Computed values

formula & space group & system & theory & remark & ΔE_f [eV] \\
\hline
Ti2CF2 & P-3m1 & neutral F interstitial, 35-atom cell, from the pure elements & r2SCAN+D3(BJ) & - & -2.42 \\
MgCd2Zn2Se5 & R3m & neutral V_Cd (site 1 of 2), 40-atom simulation cell, with respect to the elemental phases & HSE06 & doubtful: it includes the strain energy of another functional's geometry & 4.28 \\